Simulation summary

Task: estimate the r²SCAN result for interstitial H in a heterostructure of monoclinic HfO2(010) between TiN(001) electrodes (interface 1, 3.1 Å on the electrode side, density per area 9.4×10¹³ cm⁻²) (remark: one site in one model).
Answer: shortest bond distance from the H atom, to a neighboring Ti 1.71 Å and Bader charge of the H atom -0.37 e